Calculated properties

1. IrAgSi2 in Pmn21, (100) surface, 7.1 Å film: PBEsol workfunction 4.68 eV